Computed values

PBEsol gives CaPd5Te2 in I4/mmm a density ρ of 8.76 g/cc, an E_hull (compound itself excluded from the hull) of 266 meV atom⁻¹ and a DOS at E_F of 0.64 per eV per atom.

r2SCAN gives LaInS3 in No. 62 a mean atomic volume of 23.6 A^3/atom.

r2SCAN, harmonic gives LuHf2Pt3Sn2Bi in No. 20 a r2SCAN-calculated lowest optical vibrational frequency at Γ (minus sign for imaginary modes) of 67 cm-1, a highest Γ-point phonon frequency without LO-TO splitting (r2SCAN) of 189 cm-1, an ω_min at cell-doubling q-points (r2SCAN, negative if imaginary) of 37 cm-1, a r²SCAN minimum phonon frequency (negative if imaginary, otherwise set to 0) of 0 cm-1, a maximum phonon wavenumber at the r2SCAN level of 189 cm-1 and a phonon DOS centroid (r2SCAN) of 125 cm-1.

r2SCAN gives Na3AuAl4Si8O24 in No. 3 a bulk modulus B of 144 GPa.

r2SCAN gives Ag31Cu(SO4)8Te8 in No. 146 a total magnetic moment per atom of 0.00 μ_B/atom.

r2SCAN predicts that Cs2Hg3C22 in No. 12 has a theoretical bandgap energy of 0.00 eV.

r2SCAN+rVV10 predicts that RbIn(CO3)(OH)2 in No. 63 has a density ρ of 3.85 g/cc, an E_hull (compound itself excluded from the hull) of 7 meV atom⁻¹ and a cohesion energy of 4.65 eV/atom.

r2SCAN gives Zr3AlN in No. 63 a density ρ of 5.97 g/cc, an E_hull (compound itself excluded from the hull) of -44 meV atom⁻¹, a cohesion energy of 6.19 eV/atom and a DOS at E_F of 0.51 per eV per atom.

r2SCAN predicts that LiY6Mg22 in No. 225 has a formation energy of -0.09 eV/atom.

r2SCAN gives Ba8Ge19WSi12O72 in No. 6 a mean atomic volume of 13.6 A^3/atom.

r2SCAN gives a (170)-oriented TiTaB3 surface in No. 63 a workfunction of 4.69 eV.

band alignment (HSE06, as a correction to r2SCAN) gives a (201)-oriented SmHfTaO6 surface in No. 19 (against: GaAs) (remark: about 0.9 eV more on a face of like energy; 4f levels left out) a HSE06 valence band offset (hole barrier) from GaAs of 2.04 eV.

r2SCAN+U predicts that Al4Mo2O9 in No. 165 has a shear modulus μ of 129 GPa and an E-modulus of 327 GPa.

r2SCAN+D4 predicts that (As4S6)(S8)3 in P1 has a shear modulus μ of 3 GPa and an E-modulus of 8 GPa.

r2SCAN+rVV10 predicts that BaCd2As2 in I4/mmm (elements: metals) has a lowest energy change on exchanging the positions of two dissimilar atoms of 2.37 eV.

r2SCAN gives AgCuCdGaS4 in I-4 a bulk modulus B of 68 GPa.

r2SCAN gives Ca3Be4P4F2 in No. 139 a density ρ of 2.70 g/cc, an E_hull (compound itself excluded from the hull) of 32 meV atom⁻¹ and a cohesion energy of 4.44 eV/atom.

PBEsol predicts that TmLu3Al8 in No. 160 (remark: 4f moments left out) has a total magnetic moment per atom of 0.00 μ_B/atom.

r2SCAN+rVV10 gives the (10-11) surface of Li4SrSb2 in R-3m an E_surf of 0.59 J/m².

PBEsol predicts that Ba4La2Cu5TaO14 in No. 127 (remark: the magnetic order is undecided) has a total magnetic moment per atom of 0.01 μ_B/atom.

r2SCAN+rVV10 gives CuSbS3 in No. 148 a formation energy of -0.25 eV/atom.

r2SCAN predicts that a (11-20)-oriented Li7TlCo8C32O32 surface in No. 160 (no spin) has an E_surf of 0.15 J/m².

r2SCAN gives BaTa10C9 in No. 123 a formation energy of -0.53 eV/atom.

HSE06 gives KBa3MgTa3N8 in No. 14 a theoretical bandgap energy of 3.30 eV.